Relaxed structures from a DFT study of As on Al's site at the Al core of the perfect 60° dislocation in AlAs (F-43m)

They can include metastable forms and reference structures, such as a clean host or a free molecule. Learned potentials proposed many of the starting structures, and made any amorphous part.

The defect in the dipole's cell (Al287As289, charge -1, net moment 1 μB), relaxed in r2SCAN:
576
Lattice="18.933 -19.7561 -0.9002 22.6942 19.7561 0.4501 0 0 16.0645" pbc="T T T"
As 24.898 -0.39 -0.158
Al 27.115 0.612 -0.233
As 23.059 -3.676 0.016
Al 18.335 -2.87 -0.013
Al 23.205 -6.145 0.14
As 16.092 -3.746 0.074
Al 25.384 -2.836 0.059
As 20.659 -16.869 0.201
Al 23.033 -16.033 0.202
As 23.201 -13.563 0.229
Al 25.562 -12.766 0.246
As 25.62 -10.272 0.224
Al 20.943 -9.441 0.216
As 20.894 -6.976 0.156
As 27.976 -6.907 0.207
Al 16.263 -6.19 0.219
As 30.375 -3.403 0.21
Al 16.135 -16.046 0.251
As 16.289 -13.59 0.312
Al 18.592 -12.74 0.255
As 18.637 -10.281 0.26
Al 27.964 -9.428 0.266
Al 30.311 -5.968 0.279
Al 14.054 -9.498 0.377
As 14.004 -7.068 0.39
Al 11.622 -3.011 0.424
Al 32.893 -2.74 0.44
As 11.116 -0.631 0.357
As 11.766 -10.326 0.496
Al 9.457 -6.377 0.616
As 33.664 -0.358 0.582
As 40.473 -0.432 0.593
Al 36.013 0.44 0.594
As 7.137 -7.059 0.721
As 9.448 -3.993 0.75
As 36.528 2.863 0.751
Al 32.08 3.872 0.807
Al 5.16 -2.84 0.881
As 29.925 2.786 0.852
Al 34.451 7.012 0.872
Al 1.214 0.45 1.042
As 32.135 6.29 0.955
As 5.736 -0.425 1.076
Al 8.179 0.34 1.081
As 8.85 2.758 1.134
Al 29.838 10.284 1.09
As 11.328 6.011 1.24
Al 27.58 7.081 1.168
As 27.537 9.506 1.196
Al 11.357 3.463 1.257
As 25.321 6.198 1.301
Al 13.661 6.935 1.31
As 13.671 9.454 1.255
As 20.677 9.455 1.33
Al 16.015 10.283 1.315
Al 22.985 10.298 1.296
As 16.08 12.771 1.315
As 23.041 12.758 1.323
Al 18.439 13.575 1.347
Al 25.349 13.611 1.28
As 16.251 2.845 1.443
Al 25.466 3.747 1.375
As 18.408 6.158 1.379
Al 20.719 6.991 1.366
As 18.645 16.041 1.401
As 25.53 16.066 1.362
Al 21.022 16.89 1.405
As 14.418 -0.525 1.538
As 23.218 2.87 1.484
Al 18.561 3.691 1.475
Al 16.663 0.393 1.65
As 21.367 -0.431 1.755
Al 23.632 0.436 1.769
As 28.318 -0.315 1.866
As 19.525 -3.708 2.017
Al 21.809 -2.871 1.989
As 26.688 -3.63 2.094
Al 14.915 -2.916 2.062
As 17.212 -16.898 2.249
Al 19.544 -16.031 2.217
Al 22.049 -12.736 2.237
As 22.105 -10.267 2.225
Al 24.436 -9.446 2.222
As 17.422 -7.01 2.226
As 24.409 -6.967 2.16
Al 19.705 -6.164 2.155
Al 26.737 -6.11 2.195
Al 29.079 -2.674 2.211
As 19.72 -13.57 2.257
Al 15.174 -12.745 2.329
As 29.119 -10.328 2.287
Al 17.484 -9.46 2.271
As 31.472 -6.902 2.307
As 15.197 -10.305 2.37
Al 12.856 -6.273 2.413
Al 33.848 -6.131 2.418
As 12.737 -3.853 2.412
Al 10.615 -9.551 2.523
As 34.014 -3.646 2.457
Al 36.45 -2.864 2.513
Al 32.695 0.736 2.517
As 10.596 -7.146 2.596
As 37.032 -0.44 2.615
Al 39.401 0.426 2.613
Al 6.048 -6.216 2.753
Al 8.443 -3.105 2.796
As 33.154 3.092 2.835
Al 35.469 3.777 2.755
As 6.129 -3.781 2.865
As 30.555 -0.303 2.904
Al 28.84 3.706 2.928
As 35.572 6.204 2.861
As 2.288 -0.407 3.047
Al 31.001 7.069 2.98
As 9.011 -0.732 3.105
Al 4.67 0.444 3.082
As 5.236 2.874 3.108
Al 7.672 3.629 3.138
As 28.75 6.169 3.089
As 30.983 9.485 3.068
As 7.782 6.121 3.159
Al 10.157 6.903 3.229
Al 12.506 10.331 3.246
Al 26.411 10.313 3.217
As 12.663 2.731 3.298
As 14.882 6.129 3.339
Al 24.172 7.015 3.31
As 17.188 9.45 3.331
As 24.121 9.468 3.295
Al 19.518 10.276 3.339
As 26.438 12.754 3.272
Al 21.916 13.586 3.341
Al 13.133 0.266 3.446
As 26.617 2.866 3.372
Al 14.991 3.643 3.412
As 21.887 6.166 3.378
Al 17.213 6.971 3.375
As 19.586 12.744 3.351
As 22.122 16.046 3.404
Al 24.463 16.918 3.385
As 19.769 2.864 3.507
Al 22.051 3.708 3.477
As 17.89 -0.437 3.705
Al 20.161 0.417 3.722
As 24.803 -0.451 3.818
Al 27.037 0.448 3.804
As 23.025 -3.71 4.026
Al 18.334 -2.871 4.002
Al 25.343 -2.881 4.033
As 16.091 -3.745 4.089
As 20.655 -16.872 4.217
Al 23.03 -16.038 4.218
As 23.194 -13.57 4.245
As 25.607 -10.29 4.24
Al 20.933 -9.454 4.231
As 20.878 -6.992 4.171
As 27.95 -6.955 4.223
Al 16.263 -6.189 4.234
Al 23.189 -6.171 4.151
Al 16.109 -16.048 4.259
As 16.274 -13.594 4.326
Al 25.555 -12.779 4.262
Al 18.581 -12.748 4.269
As 18.626 -10.289 4.275
Al 27.95 -9.46 4.281
Al 30.293 -6.073 4.324
As 30.341 -3.569 4.26
Al 14.059 -9.491 4.392
As 14.005 -7.063 4.405
Al 11.621 -3.017 4.438
Al 32.826 -2.784 4.443
As 11.116 -0.636 4.372
As 11.772 -10.309 4.512
Al 9.455 -6.385 4.63
As 33.55 -0.355 4.571
As 40.468 -0.435 4.615
Al 35.969 0.452 4.623
As 7.136 -7.075 4.732
As 9.447 -4 4.764
As 36.484 2.87 4.757
Al 5.16 -2.842 4.897
Al 32.14 3.948 4.894
Al 34.47 7.035 4.89
As 29.902 3.101 5.047
As 32.152 6.347 4.979
As 5.738 -0.426 5.093
Al 8.181 0.339 5.097
Al 1.211 0.449 5.06
Al 30.272 0.714 5.118
Al 27.609 7.007 5.125
Al 29.839 10.264 5.098
As 8.85 2.757 5.15
As 27.551 9.448 5.182
Al 11.357 3.462 5.274
As 11.327 6.009 5.257
As 25.331 6.18 5.303
Al 13.66 6.931 5.327
As 13.669 9.449 5.274
As 20.677 9.453 5.346
Al 16.013 10.28 5.332
Al 22.985 10.295 5.309
As 16.079 12.768 5.328
As 23.041 12.755 5.338
Al 25.35 13.609 5.294
Al 25.477 3.734 5.367
As 18.409 6.157 5.396
Al 20.719 6.989 5.382
Al 18.438 13.573 5.362
As 18.643 16.039 5.415
As 25.531 16.064 5.378
Al 21.02 16.888 5.421
As 16.252 2.845 5.46
As 23.227 2.857 5.494
Al 18.562 3.689 5.492
As 14.418 -0.523 5.555
Al 16.664 0.393 5.668
As 21.363 -0.436 5.775
Al 23.63 0.42 5.784
As 28.277 -0.381 5.887
As 19.52 -3.711 6.034
Al 21.803 -2.877 6.004
As 26.605 -3.673 6.097
Al 14.917 -2.914 6.078
Al 19.533 -16.035 6.228
As 22.097 -10.275 6.242
Al 24.428 -9.46 6.239
As 17.419 -7.011 6.243
As 24.391 -6.984 6.177
Al 19.702 -6.167 6.171
Al 26.72 -6.149 6.208
Al 28.947 -2.788 6.152
As 17.196 -16.9 6.255
As 19.712 -13.575 6.271
Al 15.175 -12.744 6.349
Al 22.043 -12.743 6.253
As 29.118 -10.334 6.307
Al 17.483 -9.462 6.289
As 31.486 -6.932 6.343
As 15.196 -10.305 6.387
Al 12.859 -6.268 6.431
Al 33.854 -6.134 6.432
As 12.738 -3.85 6.429
Al 10.623 -9.541 6.543
As 34.007 -3.645 6.459
Al 36.444 -2.869 6.523
As 10.599 -7.137 6.614
As 36.996 -0.439 6.63
Al 39.379 0.425 6.624
Al 32.679 0.733 6.6
Al 6.05 -6.222 6.763
Al 8.446 -3.107 6.81
Al 35.484 3.782 6.794
As 6.132 -3.785 6.878
As 33.171 3.088 6.894
As 35.572 6.208 6.882
Al 31.018 7.094 7.02
As 9.013 -0.733 7.12
As 2.288 -0.407 7.062
Al 4.67 0.443 7.098
As 5.236 2.873 7.124
Al 28.783 3.856 7.102
As 28.737 6.276 7.149
As 30.99 9.505 7.09
Al 7.671 3.627 7.155
As 7.781 6.119 7.177
Al 10.156 6.899 7.249
Al 26.422 10.29 7.208
As 12.664 2.732 7.315
Al 24.182 7.006 7.318
As 17.188 9.45 7.347
As 24.127 9.459 7.303
Al 12.51 10.309 7.278
As 26.444 12.736 7.275
As 26.599 2.904 7.399
Al 14.993 3.643 7.43
As 14.882 6.13 7.357
As 21.894 6.162 7.39
Al 17.212 6.971 7.391
Al 19.518 10.275 7.354
As 19.586 12.743 7.366
Al 21.916 13.585 7.354
As 22.123 16.045 7.418
Al 24.462 16.919 7.398
Al 13.135 0.268 7.464
As 19.776 2.863 7.522
Al 22.06 3.704 7.488
As 17.892 -0.436 7.724
Al 20.165 0.416 7.744
As 24.845 -0.424 7.834
Al 27.078 0.511 7.806
As 23.024 -3.702 8.044
Al 18.335 -2.87 8.02
As 16.092 -3.743 8.107
Al 25.335 -2.862 8.062
As 20.653 -16.872 8.227
Al 23.029 -16.037 8.232
Al 20.934 -9.452 8.248
As 20.88 -6.989 8.188
As 27.966 -6.926 8.238
Al 23.19 -6.166 8.169
As 30.337 -3.439 8.228
Al 16.115 -16.052 8.276
As 16.277 -13.596 8.344
As 23.196 -13.567 8.26
Al 25.558 -12.773 8.278
Al 18.582 -12.747 8.286
As 18.628 -10.288 8.292
As 25.614 -10.281 8.257
Al 27.959 -9.444 8.298
Al 16.265 -6.187 8.251
Al 30.304 -6.001 8.305
Al 14.063 -9.488 8.411
As 14.007 -7.06 8.423
As 11.117 -0.633 8.389
As 11.776 -10.304 8.532
Al 11.624 -3.012 8.456
Al 32.864 -2.763 8.46
Al 9.458 -6.378 8.648
As 40.46 -0.433 8.623
As 33.476 -0.335 8.631
Al 35.911 0.445 8.633
As 7.138 -7.062 8.751
As 9.449 -3.994 8.782
As 36.497 2.858 8.78
Al 5.162 -2.842 8.909
Al 34.478 7.04 8.916
Al 32.157 3.945 8.967
As 32.161 6.347 9.011
As 5.741 -0.427 9.107
Al 8.183 0.339 9.112
Al 1.206 0.449 9.072
As 29.902 3.123 9.112
Al 29.841 10.281 9.12
As 8.851 2.758 9.167
Al 27.588 7.069 9.176
As 27.542 9.496 9.211
Al 11.357 3.462 9.291
As 11.328 6.009 9.276
As 25.327 6.193 9.327
Al 13.662 6.928 9.349
As 13.674 9.444 9.302
Al 16.016 10.281 9.348
Al 22.988 10.295 9.317
As 16.083 12.77 9.345
As 23.044 12.754 9.349
Al 25.353 13.606 9.297
Al 25.467 3.746 9.408
As 18.411 6.158 9.41
Al 20.722 6.987 9.393
As 20.68 9.452 9.358
Al 18.442 13.574 9.377
As 18.642 16.04 9.426
As 25.534 16.062 9.387
Al 21.02 16.887 9.434
As 16.255 2.847 9.476
As 23.224 2.863 9.516
Al 18.566 3.69 9.507
As 14.422 -0.52 9.572
Al 16.668 0.395 9.687
As 21.381 -0.429 9.794
Al 23.653 0.429 9.803
As 28.264 -0.348 9.88
Al 21.807 -2.87 10.026
As 19.524 -3.706 10.052
As 26.627 -3.644 10.113
Al 14.919 -2.91 10.096
Al 19.541 -16.033 10.242
As 24.403 -6.97 10.193
Al 19.707 -6.161 10.189
Al 26.731 -6.124 10.224
Al 28.974 -2.747 10.183
Al 30.225 0.974 10.153
As 17.209 -16.9 10.268
As 19.718 -13.572 10.287
Al 22.048 -12.737 10.269
As 22.104 -10.268 10.258
As 29.121 -10.321 10.324
Al 17.49 -9.456 10.306
Al 24.435 -9.448 10.255
As 17.425 -7.006 10.26
As 31.476 -6.884 10.34
Al 15.187 -12.736 10.368
As 15.204 -10.298 10.404
Al 12.863 -6.263 10.448
Al 33.857 -6.124 10.445
As 12.741 -3.845 10.446
As 34.018 -3.639 10.477
Al 36.452 -2.862 10.537
Al 10.628 -9.532 10.562
As 10.603 -7.129 10.631
As 36.985 -0.432 10.631
Al 39.372 0.427 10.631
Al 32.643 0.711 10.742
Al 6.05 -6.211 10.781
Al 8.445 -3.102 10.828
Al 35.515 3.792 10.818
As 6.131 -3.777 10.895
As 33.231 3.074 10.927
As 35.59 6.218 10.903
Al 31.026 7.112 11.046
As 9.013 -0.729 11.137
As 2.291 -0.409 11.071
Al 4.672 0.444 11.11
As 5.235 2.875 11.138
As 30.994 9.521 11.109
Al 7.672 3.631 11.17
Al 28.784 3.916 11.166
As 7.783 6.124 11.193
As 28.734 6.327 11.181
Al 26.408 10.326 11.231
As 12.665 2.734 11.331
Al 10.158 6.907 11.264
Al 24.169 7.024 11.334
As 24.121 9.474 11.319
Al 12.506 10.339 11.285
As 26.438 12.763 11.294
As 26.61 2.924 11.427
Al 14.994 3.644 11.447
As 14.886 6.13 11.376
As 21.889 6.166 11.406
Al 17.216 6.973 11.407
As 17.192 9.452 11.363
Al 19.523 10.276 11.368
As 19.59 12.744 11.38
Al 21.921 13.584 11.368
As 22.125 16.044 11.431
Al 24.466 16.915 11.411
Al 13.135 0.27 11.48
As 19.774 2.866 11.54
Al 22.057 3.708 11.51
As 17.902 -0.432 11.741
Al 20.177 0.421 11.762
As 24.868 -0.407 11.866
Al 27.102 0.531 11.87
Al 18.34 -2.866 12.039
As 16.096 -3.739 12.124
As 23.04 -3.689 12.062
Al 25.353 -2.844 12.088
As 20.657 -16.87 12.244
Al 23.032 -16.034 12.248
As 20.889 -6.98 12.205
Al 23.2 -6.154 12.188
Al 16.137 -16.05 12.293
As 23.2 -13.563 12.276
Al 25.561 -12.766 12.294
Al 18.591 -12.742 12.304
As 18.635 -10.283 12.309
As 25.619 -10.271 12.273
Al 20.941 -9.444 12.265
Al 27.962 -9.43 12.315
As 27.973 -6.908 12.254
Al 16.269 -6.183 12.268
Al 30.307 -5.972 12.324
As 30.352 -3.404 12.257
As 16.288 -13.593 12.361
Al 14.067 -9.484 12.427
As 14.011 -7.056 12.439
As 11.117 -0.629 12.406
As 11.781 -10.3 12.548
Al 11.624 -3.009 12.473
Al 32.891 -2.753 12.489
As 40.471 -0.432 12.625
Al 9.46 -6.373 12.665
As 33.567 -0.361 12.695
Al 35.95 0.434 12.669
As 7.138 -7.052 12.768
As 9.449 -3.99 12.799
As 36.533 2.853 12.796
Al 5.16 -2.839 12.928
Al 34.48 7.043 12.93
Al 32.165 3.939 12.964
As 32.166 6.346 13.027
As 5.738 -0.424 13.124
Al 8.181 0.342 13.129
Al 1.213 0.449 13.081
As 29.925 3.088 13.121
Al 29.84 10.292 13.137
As 8.85 2.76 13.182
Al 27.567 7.113 13.191
As 27.533 9.532 13.227
Al 11.358 3.466 13.306
As 11.329 6.014 13.29
As 25.315 6.218 13.338
As 13.671 9.46 13.309
Al 22.987 10.298 13.341
Al 25.351 13.611 13.324
Al 25.459 3.777 13.421
As 18.411 6.159 13.427
Al 13.661 6.939 13.361
Al 20.721 6.991 13.412
As 20.68 9.456 13.377
Al 16.017 10.286 13.362
As 16.083 12.774 13.358
As 23.042 12.758 13.37
Al 18.444 13.575 13.391
As 18.649 16.041 13.439
As 25.531 16.067 13.409
Al 21.025 16.889 13.448
As 16.254 2.846 13.492
As 23.225 2.87 13.535
Al 18.564 3.692 13.523
As 14.421 -0.52 13.586
Al 16.666 0.395 13.699
As 21.395 -0.421 13.815
Al 23.67 0.44 13.835
As 28.363 -0.266 13.933
Al 21.82 -2.863 14.045
As 19.534 -3.7 14.068
As 26.653 -3.612 14.134
Al 14.919 -2.91 14.112
As 24.415 -6.955 14.21
Al 19.712 -6.156 14.206
Al 26.744 -6.1 14.243
Al 28.994 -2.684 14.223
As 17.219 -16.897 14.293
Al 19.548 -16.03 14.262
As 19.725 -13.568 14.305
Al 22.053 -12.731 14.286
As 22.111 -10.261 14.274
As 29.122 -10.317 14.338
Al 17.493 -9.452 14.322
Al 24.441 -9.436 14.273
As 17.429 -7.002 14.276
Al 15.192 -12.731 14.382
As 15.207 -10.294 14.421
As 31.478 -6.876 14.355
Al 12.864 -6.261 14.464
Al 33.861 -6.124 14.464
As 12.74 -3.843 14.462
As 34.033 -3.645 14.503
Al 10.631 -9.527 14.576
As 10.605 -7.125 14.648
Al 36.465 -2.864 14.555
As 37.054 -0.444 14.644
Al 39.411 0.426 14.647
Al 32.646 0.705 14.726
Al 30.184 1.18 14.673
Al 6.049 -6.212 14.801
Al 8.444 -3.103 14.845
Al 35.542 3.8 14.818
As 6.13 -3.777 14.913
As 33.276 3.064 14.904
As 35.597 6.224 14.915
As 2.286 -0.405 15.09
Al 4.669 0.445 15.128
Al 28.83 4.005 15.149
Al 31.024 7.129 15.051
As 30.999 9.535 15.123
As 9.012 -0.73 15.153
As 5.236 2.876 15.155
Al 7.672 3.632 15.187
As 7.784 6.126 15.208
As 28.721 6.398 15.183
As 12.664 2.733 15.346
Al 10.159 6.91 15.28
As 24.121 9.471 15.343
Al 12.506 10.346 15.299
Al 26.409 10.318 15.265
As 26.438 12.758 15.319
As 26.632 2.999 15.42
As 14.884 6.132 15.388
As 21.887 6.169 15.425
Al 17.214 6.974 15.423
Al 24.172 7.02 15.362
As 17.19 9.454 15.378
Al 19.52 10.278 15.386
As 19.586 12.747 15.399
Al 21.917 13.588 15.388
Al 24.463 16.919 15.432
Al 13.134 0.268 15.494
Al 14.992 3.645 15.46
Al 22.052 3.711 15.525
As 22.122 16.048 15.451
As 19.77 2.865 15.555
As 17.892 -0.436 15.753
Al 20.165 0.419 15.771
